First-principles data

reaction intermediate of Mo(CH2CHCHCH2)2 + H2 → MoH2(CH2CHCHCH2)2 (oxidative addition, gas phase), triplet, with both the old and the new bonds by ωB97X-D3(BJ) -> scissile H–H bond distance 0.81 angstrom, Mayer BO for the H-H bond that undergoes cleavage 0.73, molybdenum–hydrogen distance of the shorter bond formed during the reaction 1.95 angstrom, bond order from Mayer analysis of the shorter Mo–H bond formed on going from reactants to products 0.22, Mo···H separation for the longer bond made in the reaction 1.96 angstrom, bond order from Mayer analysis of the longer Mo–H bond formed on going from reactants to products 0.24